Compound	Space group	System	Functional	Remark	Result
TiO2	P42/mnm	rutile-type structure, in shear on (010) along [001], other stresses relaxed	r2SCAN meta-GGA	past the first instability in r2SCAN	true shear stress τ at γ = 24.5% 26.3 GPa; true shear stress τ at γ = 28% 28.2 GPa; true shear stress τ at γ = 31.5% 29.4 GPa; true shear stress τ at γ = 33.4% 29.5 GPa; true shear stress τ at γ = 35% 29.3 GPa; true shear stress τ at γ = 36.8% 28.9 GPa
GaSb	F-43m	in shear on (001) along [100], other stresses relaxed	r2SCAN meta-GGA	-	true shear stress τ at γ = 1.4% 0.61 GPa; true shear stress τ at γ = 3.5% 1.52 GPa; true shear stress τ at γ = 7% 3.00 GPa; true shear stress τ at γ = 10.5% 4.37 GPa; true shear stress τ at γ = 14% 5.66 GPa; true shear stress τ at γ = 17.5% 6.66 GPa
Pd₂Si	P6̄2m, no. 189	structure type Fe₂P, shear plane (0001), shear direction [1̄21̄0], other σ_ij = 0	r2SCAN meta-GGA	-	true shear stress τ at γ = 15.4% 10.0 GPa; true shear stress τ at γ = 17.5% 9.74 GPa; true shear stress τ at γ = 21% 8.85 GPa
Pd₂Al₃	P3̄m1, no. 164	D5_13, shear on the (101̄1) plane in the [1̄21̄0] direction, remaining stresses relaxed to zero	r2SCAN meta-GGA	the indices depend on the axes' setting, which may be turned 180° about c from the usual one	true shear stress τ at γ = 1.4% 1.11 GPa; true shear stress τ at γ = 3.5% 2.74 GPa; true shear stress τ at γ = 7% 5.24 GPa; true shear stress τ at γ = 10.5% 7.63 GPa; true shear stress τ at γ = 14% 9.77 GPa; true shear stress τ at γ = 17.5% 11.6 GPa
CdTe	F4̄3m, no. 216	fully relaxed (001)[110] shear deformation	r2SCAN meta-GGA	-	true shear stress τ at γ = 21% 3.70 GPa; true shear stress τ at γ = 24.5% 4.14 GPa; true shear stress τ at γ = 28% 4.45 GPa; true shear stress τ at γ = 31.5% 4.66 GPa; true shear stress τ at γ = 33.7% 4.73 GPa; true shear stress τ at γ = 35% 4.72 GPa
NiAl	Pm-3m	in shear on (110) along [1-10], other stresses relaxed	DFT (PBEsol)	past the first instability in r2SCAN	true shear stress τ at γ = 49% 19.6 GPa; true shear stress τ at γ = 52.5% 20.3 GPa; true shear stress τ at γ = 54.2% 20.5 GPa; true shear stress τ at γ = 56% 20.3 GPa; true shear stress τ at γ = 59.5% 19.4 GPa
Rh2Si	Pnma	Co2Si-type structure, axes b < a < c, in shear on (101) along [010], other stresses relaxed	RPBE	-	true shear stress τ at γ = 15.8% 9.33 GPa; true shear stress τ at γ = 17.5% 5.83 GPa
Ge	Fd3̄m, no. 227	ordered alloy formed by replacing 1 out of every 16 Ge atoms with Pb, neutral Ge₁₅Pb supercell, space group F4̄3m, (111)[112̄] shear, all other stress components relaxed	DFT (PBEsol)	-	true shear stress τ at γ = 21% 3.74 GPa; true shear stress τ at γ = 24.5% 3.77 GPa; true shear stress τ at γ = 28% 3.70 GPa; true shear stress τ at γ = 31.5% 3.62 GPa
CoSn	P6/mmm, no. 191	structure type CoSn, shear plane (0001), shear direction [1̄21̄0], other σ_ij = 0	DFT (PBEsol)	-	true shear stress τ at γ = 21% 11.7 GPa; true shear stress τ at γ = 24.5% 12.2 GPa; true shear stress τ at γ = 28% 12.2 GPa; true shear stress τ at γ = 31.5% 12.1 GPa; true shear stress τ at γ = 35% 11.7 GPa
MoP	P-6m2	WC-type structure, in shear on (0001) along [2-1-10], other stresses relaxed	RPBE	-	true shear stress τ at γ = 1.4% 2.25 GPa; true shear stress τ at γ = 3.5% 5.56 GPa; true shear stress τ at γ = 7% 10.8 GPa; true shear stress τ at γ = 10.5% 15.4 GPa; true shear stress τ at γ = 14% 19.1 GPa; true shear stress τ at γ = 17.5% 22.0 GPa
ZrO₂	P2₁/c, no. 14	baddeleyite structure, a < b < c, β = 99°, (011)[100] shear, all other stress components relaxed	DFT (PBEsol)	-	true shear stress τ at γ = 1.4% 1.31 GPa; true shear stress τ at γ = 3.5% 3.21 GPa; true shear stress τ at γ = 7% 6.19 GPa; true shear stress τ at γ = 10.5% 8.96 GPa; true shear stress τ at γ = 12.2% 10.2 GPa; true shear stress τ at γ = 14% 11.5 GPa
Cu6Sn5	C2/c	η′-phase structure, axes b < c < a, β = 98°, in shear on (110) along [-110], other stresses relaxed	RPBE	-	true shear stress τ at γ = 19.2% 4.57 GPa; true shear stress τ at γ = 20.1% 4.49 GPa; true shear stress τ at γ = 21% 4.12 GPa